First-principles data

Compound  System  Theory  Remark  Forward reaction barrier [eV]  Reverse reaction barrier [eV]  Reaction energy ΔE_r (E_FS − E_IS) [eV]
Si dangling bond with back-bonds to two Si and one O near the interface between SiO₂ and Si₀.₇₅Ge₀.₂₅(001) pseudomorphic to Si  0.7 Å into the Si0.75Ge0.25 from interface 2, total charge -1, reaction: Si-H → H in one of that atom's back bonds  r²SCAN  one path at one site in one model; a carrier stays in the bands, so the reacting atoms have another charge; the same calculation in HSE06 missed its lab check  1.85  0.05  1.80